| compound | system | functional | remark | result |
|---|---|---|---|---|
| hydroxylated β-Ga2O3(010) (5.8 terminal + 5.8 bridging OH per nm²) with adsorbed XeF2 | coverage 0.73 per nm², intact | r²SCAN+rVV10 | at best metastable, as a reacted form is lower in r2SCAN+rVV10 | shortest F(adsorbate)-Ga(surface) bond length 2.18 Å; minimum H-bond length, surface O-H···F (H···acceptor distance) 2.03 Å; maximum change in Xe–F bond length upon adsorption 0.081 Å |
| SiF4 on unpassivated GaN(10-10) | coverage 1.01 per nm², intact | r²SCAN+rVV10 | partly dissociated, with a bond stretched by over 18% | shortest F(adsorbate)-Ga(surface) bond length 1.92 Å; shortest Si(adsorbate)-N(surface) bond length 1.73 Å; maximum change in Si–F bond length upon adsorption 0.359 Å |